DFT results

C(110) [Fd-3m]/MoO3(100) [Pnma] interface
functional: r2SCAN+rVV10 with HSE06 band edges
valence offset (film less substrate): 1.46 eV
conduction offset (film less substrate): 3.56 eV

monolayer Bi2Te3/Au(111) interface
functional: r2SCAN+rVV10 with HSE06 band edges
remark: this method failed a lab check: a barrier's change between two contacts, against spectra
electron barrier: -0.745 eV
hole barrier: 1.183 eV

AuPt3Mg4 (space group R-3m), Au-197 Moessbauer spectrometry
functional: r²SCAN
quadrupole splitting (Au): 0.09 mm/s
field gradient Vzz (Au): 0.86 ×10²¹ V/m²
field gradient's asymmetry (Au): 0.00

Rb2GeBr4 (space group I4/mmm)
functional: r2SCAN+rVV10 shifted to the HSE06 gap
onset of direct absorption at 10 per μm: 1.95 eV

Ga4Pt2Y3 (space group C2/m)
functional: r²SCAN
field gradient Vzz (Pt): 47.6 ×10²¹ V/m²
field gradient's asymmetry (Pt): 0.11

V2CaO6 (space group C2/m), structure relaxed at the r²SCAN level
functional: evGW0
calculated band gap: 5.45 eV

PuCu2LaO2Se2 (space group P4mm)
functional: r²SCAN
electrons per atom (filled shells, Se 4p): 4.8
band centre from the valence band top (filled shells, Se 4p): -4.38 eV

SnPdRh2 (space group Fm-3m)
functional: r²SCAN
spin wave stiffness: 606 meV Å²
exchange stiffness: 2.9 pJ/m

PtPdTa2 (space group Cmmm)
functional: r²SCAN
field gradient's asymmetry (Ta): 0.34
field gradient's asymmetry (Pd): 0.09

AuTi2N (space group Cmcm), Au-197 Moessbauer spectrometry
functional: r²SCAN
quadrupole splitting (Au): 2.12 mm/s
field gradient Vzz (Au): 20.0 ×10²¹ V/m²
field gradient's asymmetry (Au): 0.06

AuPdV (space group I4mm)
functional: r2SCAN with spin–orbit coupling
magnetic anisotropy constant: 0.51 MJ/m³
magnetic anisotropy energy: 0.15 meV per magnetic atom

YAu2ZnGa (space group I-4m2)
functional: r²SCAN
field gradient Vzz (Au): -21.5 ×10²¹ V/m²
field gradient's asymmetry (Au): 0.04
quadrupole coupling size (Au): 284 MHz
highest NQR line (Au): 142 MHz

ordered Mg0.125Cd0.875O (space group P3m1), H at an interstitial site (H_{i}), under the most favorable growth conditions for the defect
functional: r2SCAN with HSE06 band edges
formation energy with Fermi level at valence band top (charge 0): 0.13 eV

GaTe (space group R-3m)
functional: HSE06 with spin–orbit coupling
undoped conductivity over relaxation time (a, 300 K): 1.6e-06 ×10¹⁸ per Ω m s
undoped conductivity over relaxation time (c, 300 K): 3.4e-06 ×10¹⁸ per Ω m s

BiOF(001) [P4/nmm]/Cs2PtCl6(100) [Fm-3m] interface
functional: r2SCAN+rVV10 with HSE06 band edges
remark: this method missed its lab check
conduction offset (film less substrate): -0.24 eV

Ga4ZnAs4S (space group R3m)
functional: r²SCAN
rms displacement along one axis at 0 K (Zn): 0.049 Å
rms displacement along one axis at 0 K (Ga): 0.043 Å
rms displacement along one axis at 0 K (As): 0.040 Å
rms displacement along one axis at 0 K (S): 0.051 Å